DFT results

Formula  Space group  System  Method  Remark  Result
Ag_6 on clean Ge(100)-p(2×2) with buckled dimers  -  unreacted with the surface  HSE06+D3(BJ)//r2SCAN+rVV10  the same calculation in r2SCAN+rVV10 missed its lab check; may include a change of the surface itself; an atom lies within the surface; the program warned about an electronic state  energy of the heaped or upright form less the flat-lying form 0.30 eV
sinoite (Si₂N₂O)  -  P_Si, charge -2, spin 1/2, about C1 symmetry, nucleus: O with 1 Si at 1.62 Å and 1 P at 1.63 Å, 1.63 Å from the atom with the most spin  HSE06  this charge is never the stable one  net p-electron spin within the atom's projector augmented-wave sphere 0.037 electrons
the gas-phase reaction Te(OMe)2 → TeH(OMe) + HCHO  -  -  transition-state theory on r2SCAN-D4//PBE0-D3(BJ)  not checked against measurements  log10(k∞/s⁻¹) at 200 °C -4.8; log10(k∞/s⁻¹) at 300 °C -1.6; log10(k∞/s⁻¹) at 400 °C 0.6
tetragonal (P42/nmc) ZrO2 with Y on 6.25% of the cation sites and compensating vacancies on 1.56% of the O sites  -  clamped to the polar phase's (111) plane at -2% biaxial strain, in its own lowest orientation, one quasi-random Zr30Y2O63 cell  HSE06 on r2SCAN+rVV10 geometries  the same calculation in r2SCAN+rVV10 missed its lab check  total energy difference with respect to the Pca2_1 ferroelectric film -11.9 meV per formula unit
Al₀.₆₇Sc₀.₃₃N (wurtzite), La content 8.33% of cation sites  -  stress-free, one quasi-random Al28Sc16La4N48 cell, lowest unconstrained path found for polarization reversal in 48 formula units  HSE06 on r2SCAN+rVV10 geometries  -  computed VBM–CBM gap (at the transition state) 3.54 eV
gaseous Ir(OAc)3  -  name: tris(acetato)iridium  ωB97M-V//ωB97X-D3(BJ)  not checked against measurements  IP_vert 8.21 eV; adiabatic ionization energy (AIE) 8.01 eV; EA (adiabatic) 1.35 eV; VDE of the anion 3.11 eV
gaseous SiMe2(OiPr)  -  name: isopropoxodimethylsilicon  ωB97X-D3(BJ)  -  charge on the Si atom from Hirshfeld population analysis (HPA) 0.30 e; least positive Hirshfeld charge on one methyl ligand -0.09 e; Hirshfeld charge per methyl ligand (most positive value) -0.07 e; q_Hirshfeld(OiPr) -0.14 e; Hirshfeld N_α − N_β for the Si atom 0.71; minimum Hirshfeld spin population of an individual coordinated methyl group 0.08
H-terminated Si₀.₅Ge₀.₅(100)-(2×1) (one H per dimer atom)  -  C atom (in C2H5O2; bonded to H, 2 O and C) of reacted acetic acid (turned into C2H5O2 (with H from the slab, on Si)), coverage 0.82 per nm²  r2SCAN ΔSCF on r2SCAN+rVV10 geometries  not checked against measurements; one random arrangement of the alloy; other products may be lower  C 1s XPS chemical shift referenced to the C atom bonded to C and 2 O in the free AcOH molecule -2.68 eV; initial-state C 1s binding energy shift with respect to C bound to 2 O and another C in gaseous AcOH -0.31 eV; C 1s BE shift due to final-state effects (ref. C bound to 2 O and C in AcOH vapour) -2.37 eV
aqueous-phase Ge–Si bond scission in the SiGe cluster model Ge(SiH₃)(OH)₂-SiH₃ by HF in the presence of acetic acid  -  3 further explicit waters, etchant at 1 mol/L, its parts already together, associative path  ωB97M-V/SMD//B3LYP-D4  this method missed its lab check; the change with temperature is unreliable; ωB97M-V's barriers for Ge and SiGe are far above those from measured etch rates  ΔG‡ at 80 °C (maximum rise in G from the reactants or any prior minimum) 150.5 kJ mol⁻¹; log10 of the Eyring rate constant per bond (s⁻¹) at 80 °C and 1 M preassociated etchant -9.4
amorphous SiO2 with 4.1 OH per nm²  -  Al atom (bonded to O and 2 C, and to O of the surface) of intact adsorbed AlMe2(OiPr), coverage 0.69 per nm²  r2SCAN on r2SCAN+rVV10 geometries  one small patch, and a learned potential made the glass; the surface is metastable, as it has a lower form; at best metastable, as a reacted form is lower  ground-state q_Bader(Al) 2.35 e; final-state partial charge on Al from Bader analysis, including the charge of the core hole 2.55 e; adsorbate Bader electron gain in the core-hole state (overstates charge transfer) 0.16
reduced-density amorphous InGaZnO₄ (ρ = 5.53 g cm⁻³)  -  O atom (bonded to 1 Ga and 2 Zn; 3.45 Å from the defect) at an O vacancy holding one H (charge +1; as H on metal; the missing O was bonded to 1 Ga and 2 Zn; nearest metals Ga at 1.7 Å, Zn at 2.0 Å, Ga at 3.0 Å, Zn at 3.1 Å and Ga at 3.7 Å)  r²SCAN  not checked against measurements; a learned potential made the glass; without the cell's charged background, about 0.2 eV higher per unit of positive charge; with the core hole its sign may differ  initial-state O 1s core-level binding energy shift relative to the O average in the defect-free film 0.07 eV; initial-state O 1s core-level binding energy shift relative to the same atom in the defect-free structure 0.08 eV
A-La₂O₃  -  (v_O–v_O) defect complex, charge -3, spin 3/2, on the O site with 4 La at a mean 2.39 Å and the O site with 4 La at a mean 2.39 Å, about C2h symmetry, nucleus: O with 4 La at 2.35 to 2.45 Å, 4.59 Å from the atom with the most spin, mean of 2 alike  r2SCAN on HSE06 geometries  the ground state is unsure; the sign means little, as η is near 1  quadrupolar coupling constant χ of oxygen-17 -0.61 MHz
non-crystalline In–Ga–Zn oxide with [In]:[Ga]:[Zn] = 2:1:1  -  In atom (bonded to 5 O; to 6 O without the defect; 2.52 Å from the defect) at an O vacancy (charge +2; the missing O was bonded to 4 In; nearest metals In at 2.1 Å, In at 2.5 Å, In at 2.6 Å, In at 2.7 Å and Zn at 3.6 Å)  r²SCAN  such values missed their lab check, which had only other elements; a learned potential made the glass  ¹¹⁵In quadrupole coupling C_Q (eQV_zz/h) 323 MHz; EFG asymmetry parameter η 0.30
tetragonal (P42/nmc) ZrO2 with Ta on 3.12% of the cation sites and N on 1.56% of the anion sites  -  stress-free, one quasi-random Zr31TaO63N cell  HSE06  not checked against measurements  computed VBM–CBM gap (counting any defect levels) 5.15 eV
substitutional Pd on the W site in amorphous W₂N  -  mean over sites  r²SCAN  not checked against measurements; a learned potential made the glass; sites were chosen for an easy hop of the host's atom  dopant–vacancy pair binding energy, adjacent W vacancy, positive if attractive 0.01 eV
Al₃Hf as a non-crystalline solid  -  melt-quenched, atoms at rest  LDA + Kubo-Greenwood on PBEsol geometries  the same calculation in r2SCAN missed its lab check on glasses; a learned potential made the glass  residual resistivity ρ_0 135 μΩ cm
DMAC (AlMe2Cl) on bare Cu₂O(111)  -  coverage 0.81 per nm², reacted: split into AlCH3Cl (on Cu and O) and CH3O (with O from the surface, unbound), 1 Al-C bond opened  rev-vdW-DF2//r2SCAN+rVV10  not checked against measurements; counts from the monomer, though the vapour can be largely dimers; the surface is metastable, as it has a lower form; other products may be lower  adsorption energy of the reacted state relative to the gas-phase molecule (negative if exothermic) -3.75 eV
low-density a-SiO₂ with one extra Cu atom  -  charge 0, mean over cells' lowest sites  r2SCAN+rVV10 on r2SCAN geometries  not checked against measurements; the glass is a bond-switching model  heat of solution relative to bulk Cu 3.57 eV; solution energy referenced to the isolated Cu atom -0.56 eV
pseudomorphic Os on bare TaC(100)  -  1 monolayer  r2SCAN+rVV10  -  Φ 4.24 eV; d_min between first-ML atoms and substrate C 1.91 Å; q_Bader per atom (first layer) -0.32 e; absolute Hirshfeld spin moment per atom of the top layer 0.00 μB; d-band centre of the outermost atomic layer, referenced to the Fermi energy -1.09 eV
the gas-phase dissociative ionization e⁻ + Ti(CH2SiMe3)Cl3 → Ti(CH2SiMe3)Cl2 + Cl⁺ + 2 e⁻  -  -  r2SCAN-D4//ωB97X-D3(BJ)  not checked against measurements  thermochemical onset at 0 K 17.54 eV
second transition state in the aqueous cleavage of the Ga-O bond of Ga(OH)2(H2O)-OZn(OH)(H2O)2 (a cluster model of an oxide of In, Ga, Zn or Sn, such as IGZO or ITO) by H2O2 (keeping its O-O bond)  -  3 further explicit waters, etchant at 1 mol/L, a path on which the metal first binds the new group; at this point: Ga-O breaks  B3LYP-D4/C-PCM  -  Ga(central)–O(leaving) bond length 2.818 Å; imaginary frequency magnitude 99 cm-1
N_O in a-Ga₂O₃  -  at an O site originally bonded to Ga at 1.83 Å, Ga at 1.93 Å, Ga at 1.95 Å, Fermi level at the conduction band minimum, against ½N2 and ½O2  DD-PBE0  a learned potential made the glass; not checked against measurements, and a related check on crystals missed; one site in one model  defect formation energy, q = +1 6.72 eV; defect formation energy, q = -1 2.38 eV
bare, unpassivated (110) NiAl  -  F atom (bonded to 2 Al of the surface) of reacted SF6 (split into F3S (on Ni) and 3 × F (on Al)), coverage 1.08 per nm²  RPBE ΔSCF on r2SCAN+rVV10 geometries  not checked against measurements; other products may be lower  ΔE_B(F 1s) relative to S-bonded F in SF₆ gas with the surface's pre-adsorption work function added -5.21 eV
gaseous SOBr  -  name: bromooxosulfur  ωB97M-V//ωB97X-D3(BJ)  not checked against measurements; a ground state's spin is unsure; spin-contaminated  VDE of the anion 3.78 eV
gaseous MoH(CO)⁻  -  quintet, anion of: carbonylhydridomolybdenum  ωB97X-D3(BJ)  a ground state's spin is unsure  molybdenum–hydrogen distance 1.921 Å; molybdenum–carbon distance 1.988 Å; C–Mo–H interatomic angle 179 degrees
bcc Mo Σ33(441)[1-10] STGB  -  -  r²SCAN  -  r_void,max (void center to nearest nucleus) 2.12 Å
B3 AlAs  -  Sn_As, charge -1, no free-carrier scattering, 1e20 defects/cm³  PBEsol (partly with r2SCAN force constants) + T-matrix and Boltzmann transport  the same calculation in r2SCAN missed its lab check on dopants that give free carriers; the defect's scattering is probably a little low  average inverse relaxation time for phonon-defect scattering at 0.5 THz (force-constant change ΔK only) 0.010 ns⁻¹; average inverse relaxation time for phonon-defect scattering at 1 THz (force-constant change ΔK only) 0.19 ns⁻¹; average inverse relaxation time for phonon-defect scattering at 1.5 THz (force-constant change ΔK only) 1.5 ns⁻¹; average inverse relaxation time for phonon-defect scattering at 2 THz (force-constant change ΔK only) 24 ns⁻¹; average inverse relaxation time for phonon-defect scattering at 3 THz (force-constant change ΔK only) 50 ns⁻¹; average inverse relaxation time for phonon-defect scattering at 4 THz (force-constant change ΔK only) 43 ns⁻¹
2H-AlN  -  (Ge_Al–v_Al) defect complex, charge -2, atom: N with 3 Al at 1.79 Å, 2.1 Å from the defect  PBEsol ΔSCF on r2SCAN geometries  such values missed their lab check  N 1s core-electron binding energy shift (ΔCEBE) relative to the pristine lattice -2.51 eV
amorphous indium-zinc oxide (1:3 In:Zn)  -  O atom (bonded to 1 In and 3 Zn; 3.68 Å from the defect) at interstitial H (charge -1; as H on metal; nearest metals Zn at 1.7 Å, Zn at 1.7 Å, Zn at 2.6 Å, In at 3.0 Å and Zn at 3.1 Å)  LAK on r2SCAN geometries  such values missed their lab check; a learned potential made the glass; usually not the lowest form at this charge; includes a lasting rearrangement of the glass  nuclear quadrupole coupling constant C_Q of ¹⁷O 2.57 MHz
2H-WSe₂  P6₃/mmc  P_W  DD-RSH-CAM  a charge may not be stable; this method missed its lab check on levels  ZPL energy for electron capture by the 0 charge state 0.99 eV; E_rel (e⁻ capture at q = 0) 0.04 eV; emission peak energy for radiative electron capture in charge state 0 0.95 eV; FWHM at 300 K of the luminescence from electron capture by a centre of charge 0 0.11 eV
Zr5Al4  P63/mcm  r2SCAN structure  PBEsol + Boltzmann transport with a constant mean free path  not checked against measurements  three-axis-averaged transverse orbital Δρ/ρ(0) at Bℓ = 100 T nm (ℓ the mean free path) 3.4 %; three-axis-averaged transverse orbital Δρ/ρ(0) at Bℓ = 1000 T nm (ℓ the mean free path) 52 %; orbital Δρ/ρ (B ∥ I, three-axis average, Bℓ = 100 T nm) 1.5 %; orbital Δρ/ρ (B ∥ I, three-axis average, Bℓ = 1000 T nm) 19 %
isolated neutral As–As atom pair  -  lowest electronic state found, relative to the separate atoms  scalar-relativistic CCSD(T)  not checked against measurements  energy relative to the separated atoms at R = 0.7 Å 555.9 eV; energy relative to the separated atoms at R = 0.8 Å 314.3 eV; energy relative to the separated atoms at R = 0.9 Å 186.7 eV; energy relative to the separated atoms at R = 1 Å 115.6 eV; energy relative to the separated atoms at R = 1.1 Å 73.16 eV; energy relative to the separated atoms at R = 1.2 Å 46.32 eV